First-principles data

formula; system; method; remark; ⁷³Ge A-tensor principal component with the smallest absolute value [MHz]; ⁷³Ge hyperfine principal value A_2 (ordered by magnitude) [MHz]; ⁷³Ge A-tensor eigenvalue of largest magnitude [MHz]
Ge; substitutional Ru (Ru_Ge), at the measured lattice, charge -1, spin 1/2, about C3v symmetry, nucleus: Ge with 4 Ge at 2.45 Å, 6.23 Å from the atom with the most spin, mean of 3 alike; HSE06; "sensitive to the k-mesh; rough, as it's sensitive to the k-mesh; the isotropic part lacks core polarization"; -19.0; -19.2; -21.8